Calculated properties

Crystal  Case  Method  VBM depth below vacuum [eV]
ilmenite-type LiNbO3  (0001) surface, 9.4 Å thick film  DFT-LDA  7.1